compound, symmetry, case, functional, result
monoclinic HfO2, -, "nitrogen incorporated on the oxygen sublattice next to fluorine incorporated on the oxygen sublattice (NO–FO), charge -1, spin 1/2, on the O site with 4 Hf at a mean 2.20 Å and the O site with 3 Hf at a mean 2.08 Å, about C1 symmetry, nucleus: Hf with 6 O at 2.07 to 2.28 Å and 1 F at 2.17 Å, with the most spin", hybrid DFT (HSE06), local spin population from Voronoi analysis 0.277 electrons; PAW-sphere s spin population of the atom 0.002 electrons; integrated p spin density inside the atomic PAW sphere 0.003 electrons; d-projected spin magnetization within the atom's PAW sphere 0.241 electrons
diamond cubic Si, Fd-3m, "N on Si's site, charge 0, spin 1/2, about C3v symmetry, nucleus: Si with 4 Si at 2.35 Å, 3.73 Å from the atom with the most spin, mean of 3 alike", hybrid DFT (HSE06), local spin population from Voronoi analysis 0.035 electrons; PAW-sphere s spin population of the atom 0.004 electrons; integrated p spin density inside the atomic PAW sphere 0.010 electrons; d-projected spin magnetization within the atom's PAW sphere 0.002 electrons
4H-SiC, P63mc, "vacancy of C, 4H polytype, charge -1, spin 1/2, on the quasi-cubic site of C, about Cs symmetry, nucleus: C with 4 Si at 1.87 to 1.95 Å, 3.54 Å from the atom with the most spin, mean of 2 alike", r2SCAN on HSE06 geometries, local spin population from Voronoi analysis 0.031 electrons